Calculated properties

A Hf atom (bonded to 12 C) of intact adsorbed HfCp2Me2 on hydroxylated monoclinic HfO2(-111), with 2.3 terminal OH and 2.3 bridging OH per nm² (coverage 0.76 per nm²) was studied in HSE06 ΔSCF on r2SCAN+rVV10 geometries (remark: its lab check passed, but had no case like this; less sure for a transition metal in a compound), where its Hf 4f7/2 chemical shift referenced to the substrate's own Hf 4f7/2 line equals -0.46 eV.

A Zn atom (bonded to 4 O; 3.70 Å from the defect) at an O vacancy (charge +2; the missing O was bonded to 4 Zn; nearest metals Zn at 2.4 Å, Zn at 2.8 Å, Zn at 3.0 Å, Zn at 3.1 Å and Ga at 3.6 Å) in amorphous In-Ga-Zn-O (In:Ga:Zn = 1:3:6) was studied in HSE06 on r2SCAN geometries (remark: such values missed their lab check; a learned potential made the glass; includes a lasting rearrangement of the glass), where its zinc-67 quadrupolar coupling C_Q equals 24.9 MHz.